{"formula": "H2O on the GaAs(100) 2×2 reconstruction, As-dimer terminated, one H per dimer", "case": "0.78 intact molecules per nm²", "xc": "r²SCAN+rVV10", "min. nonbonded d(O···Ga), O in adsorbate, Ga in surface [Å]": 3.23, "largest O-H bond length change, adsorbed minus free molecule [Å]": 0.004}